As in place of one Si atom 3.4 Å below the Si/Ti-terminated TiSi(210) surface, axes b < c < a | rev-vdW-DF2 (remark: this method missed its lab check on pure metals) | substitution energy E_sub with AsH3 gas minus 3/2 H2 as the As reservoir and solid Si as the Si reservoir -0.58 eV | segregation energy E_seg with respect to the same type of site at a depth of 5.0 Å (negative if this site is favoured) -0.01 eV
ZnTe, ruthenium at the zinc position | DD-RSH-CAM (remark: a charge may not be stable) | highest stable charge state 2 e
gaseous CHClBr, name: bromochloromethyl radical | ωB97M-V without VV10//ωB97X-D3(BJ) | net dipole moment 0.80 D
bare Mo(110), MoCl5 adsorbed on a full inhibitor layer of (dimethylamino)trimethylsilane (bound by SiMe3(NMe2) → SiC5H14N* + ½ H2; 2.0 per nm²), less one molecule per cell,, 1.54 nm² cell, gas at 10 Pa | transition-state theory on r2SCAN+rVV10 (remark: not checked against measurements; with estimated vibrations) | log10(equilibrium coverage) of the molecularly adsorbed species at 400 °C, as a fraction of sites and with reactions neglected 0.0
[Ni(CO3)(H2O)4] in water, octahedral, triplet, ligand bound by 2 O; ligand, in any protonation state: carbonate | ωB97M-V/SMD//B3LYP-D4 with 12 explicit outer waters | sum of IAO charges on the outer-shell water molecules 0.13 e
CaZnPb (space group P63/mmc, no. 194), geometry optimized at the r²SCAN level | r2SCAN | ballistic conductance per unit area across the (0001) plane 0.0321 ×10¹⁵ S/m² | ballistic conductance per unit area across the (10-10) plane 0.0788 ×10¹⁵ S/m² | ballistic conductance per unit area across the (11-20) plane 0.0809 ×10¹⁵ S/m² | ballistic conductance per unit area across the (10-11) plane 0.0729 ×10¹⁵ S/m²
SiHBr3 adsorbed on the Si-terminated TaSi2(10-12) surface | rev-vdW-DF2 (remark: this method missed its lab check on binding energies) | ΔG of adsorption at 200 °C and a pressure of 10 Pa, harmonic adsorbate model 0.79 eV | ΔG of adsorption at 300 °C and a pressure of 10 Pa, harmonic adsorbate model 1.05 eV | ΔG of adsorption at 400 °C and a pressure of 10 Pa, harmonic adsorbate model 1.30 eV
gaseous SiHEt3, name: triethylsilane | ωB97M-V//ωB97X-D3(BJ) | C 2p contribution to the hole orbital after ionisation without geometry relaxation 65 % | Si 3p contribution to the hole orbital after ionisation without geometry relaxation 17 % | H 1s contribution to the hole orbital after ionisation without geometry relaxation 14 % | RMS radius of the orbital vacated by vertical ionization 2.2 Å
second transition state in the aqueous cleavage of the Si-N bond of Si(NH2)2(OH)-NH2 (a cluster model of silicon nitride) by F⁻, 3 further explicit waters, etchant at 1 mol/L, associative path; at this point: H transfer | B3LYP-D4/C-PCM | Si(central)–N(leaving) bond length 1.882 Å | modulus of the imaginary frequency ωi 942 1/cm
amorphous InGaZnO4 generated with a cooling rate of 270 K/ps, Ga atom (bonded to 4 O; 3.79 Å from the defect) at an O vacancy holding one H (charge -1; as H on metal; the missing O was bonded to 2 In, 1 Ga and 1 Zn; nearest metals In at 1.9 Å, Ga at 1.9 Å, Zn at 2.0 Å, In at 2.7 Å and Ga at 3.6 Å) | r2SCAN (remark: such values missed their lab check; a learned potential made the glass; it may ionize in a larger cell; metals trap two of the electrons, and in HSE06 such forms are almost never as stable as charge +1) | C_Q(⁷¹Ga) -16.0 MHz | electric-field-gradient (EFG) asymmetry η 0.70
non-crystalline SiO2 with 4.1 surface OH groups per square nanometer, reaction [C5H12O2Si]H* + RuO4 → [C5H12O2Si]ORuO2(OH)* at a full inhibitor layer of trimethoxy(propyl)silane (bound by Si(nPr)(OMe)3 + H* → SiC5H13O2* + CH4O; 2.8 per nm²), less one molecule per cell,, supercell area 1.45 nm², p_gas = 10 Pa | transition-state theory on r2SCAN+rVV10 (remark: not checked against measurements; one patch of a glass that a learned potential made; the slab has a lower form; with estimated vibrations) | activation energy of the reaction from the adsorbed state, from the local Arrhenius slope at 250 °C 0.81 eV | log10(A / s⁻¹) for the reaction from the adsorbed state at 250 °C 11.3 | log10 of the forward rate constant from the adsorbed state (s⁻¹) at 250 °C 3.5 | log10 of the reverse rate constant in s⁻¹ at 250 °C -6.0 | log10 of the reactive sticking probability at 250 °C -6.4
amorphous indium zinc oxide with an atomic In:Zn ratio of 1:1, In atom (with a share of the trapped electrons; neighbours O at 2.09, 2.13, 2.22 and 2.39 Å; nearest metal Zn at 2.88 Å; 4.98 Å from the defect) at interstitial H (charge -1; as a hydroxyl; nearest metals Zn at 2.2 Å, Zn at 2.4 Å, In at 2.6 Å, In at 2.6 Å and In at 2.7 Å) | r2SCAN (remark: such values missed their lab check, which had only other elements; a learned potential made the glass; metals trap two of the electrons, and in HSE06 such forms are almost never as stable as charge +1; includes a lasting rearrangement of the glass) | ¹¹⁵In quadrupolar coupling constant C_Q -255 MHz | electric-field-gradient (EFG) asymmetry η 0.21